DFT results

Compound & Symmetry & System & Theory & Remark & Result \\
\hline
amorphous Ga-Zn mixed oxide with a molar Ga-to-Zn ratio of 1:5 & - & Ga atom (bonded to 4 O; 3.97 Å from the defect) at an O vacancy holding one H (charge +1; as H on metal; the missing O was bonded to 1 Ga and 3 Zn; nearest metals Ga at 1.8 Å, Zn at 2.0 Å, Zn at 2.5 Å, Zn at 2.7 Å and Ga at 3.2 Å) & DFT (r2SCAN) & not checked against measurements; a learned potential made the glass; without the cell's charged background, about 0.2 eV higher per unit of positive charge; with the core hole its sign may differ & initial-state Ga 1s core-level binding energy shift relative to the Ga average in the defect-free film -0.18 eV; change in the atom's initial-state Ga 1s binding energy on introducing the defect -0.04 eV \\
α-cristobalite SiO2(101) surface with 4.9 single silanol groups per nm² & - & F atom (bonded to Si of the surface) of reacted ClF3 (split into ClF2HO (with OH from the slab, with no bond to the surface) and F (on Si)), adsorbate coverage of 0.61 per nm² & HSE06 ΔSCF on r2SCAN+rVV10 geometries & not checked against measurements; other products may be lower & F 1s core-level shift vs. the mean of the 3 F atoms bonded to Cl in gas-phase ClF3 -0.61 eV \\
a bilayer of GaSe-type In2SeTe (Se-In-In-Te from the bottom) on GaSe-type In2SeTe (Te-In-In-Se from the bottom) in AbbA BccB stacking & - & sites lettered from the bottom, anions in capitals & r2SCAN+rVV10 & not checked against measurements & valence-band maximum (VBM) energy referenced to the upper vacuum level, at a fraction 0.12 of the path from Γ to K -5.447 eV; contribution of layer 1 from the bottom to the valence band maximum 53 %; contribution of layer 2 from the bottom to the valence band maximum 47 %; conduction band edge at Γ with respect to the vacuum level above the slab -4.202 eV; layer 1 contribution to the CBM (layers counted from the bottom) 45 %; layer 2 contribution to the CBM (layers counted from the bottom) 55 % \\
inward diffusion of O at the Si-terminated C49-TiSi2(021) surface & - & axes a < c < b, the most weakly bound atom of an adsorbed layer of 9.8 O atoms/nm² (8 per cell), with the others left on the surface, from its most stable site up to 2.37 Å deep to that 2.37 to 4.73 Å deep & BEEF-vdW + harmonic transition-state theory on rescaled rev-vdW-DF2 geometries and vibrations & not checked against measurements; the real surface would probably be partly covered by its own adatoms; the layer reconstructs the surface, and other reconstructions may be lower; a whole plane shifted sideways, so it may depend on the slab's size; metastable, as a structure with another adatom moved lies over 1 eV lower & log₁₀(k/s⁻¹) at 200 °C -5.6; log₁₀(k/s⁻¹) at 300 °C -2.3; log₁₀(k/s⁻¹) at 400 °C 0.0 \\
Al1 Mo3 & Pm-3n & C_i migration & RPBE + harmonic transition-state theory on rescaled r2SCAN geometries and vibrations & not checked against measurements & log₁₀[D(100 °C)/(m² s⁻¹)] -14.9; log₁₀[D(400 °C)/(m² s⁻¹)] -11.3; log₁₀[D(800 °C)/(m² s⁻¹)] -9.6; Arrhenius activation energy E_a of diffusion at 400 °C 0.60 eV; log10 of the diffusion pre-exponential factor D_0 (m²/s) at 400 °C -6.9 \\
diamond cubic Si & - & Au_Si–Fe_i pair, lowest formation energy configuration for each q & hybrid DFT (HSE06) & the spin is unsure & relaxation volume of the defect with charge 0 8.4 Å3; biaxial strain coefficient of the defect formation energy ((001) plane, tensile positive), lowest value over all orientations, charge state 0 -177 meV/%; max. slope of formation energy vs. (001) biaxial tensile strain across orientational variants of the defect, charge 0 -8 meV/%; minimum ∂E_form/∂ε over orientations, uniaxial tension along [110] with lateral relaxation, charge state 0 -92 meV/%; highest slope of formation energy vs. tensile strain among defect orientations, uniaxial stress along [110], charge 0 17 meV/% \\
cubic Sc2O3 & Ia-3 & W_i center & DD-RSH-CAM & a lower state may be missing; spin-orbit coupling matters here, and is left out; less sure for a partly filled d or f shell; an unsure finite-size correction; the host's gap may be too wide; this method missed its lab check & (6+/5+) thermodynamic transition level above the valence band edge 2.26 eV; (6+/5+) thermodynamic transition level below the conduction band edge 5.02 eV \\
Nb atom dissolved interstitially in amorphous Ru50Ti50 & - & initially placed in the largest voids and relaxed, averaged over sites & DFT (r2SCAN) & this method missed its lab check; a learned potential made the glass; single hops understate the barrier to diffusion & lowest barrier for a single hop 1.32 eV \\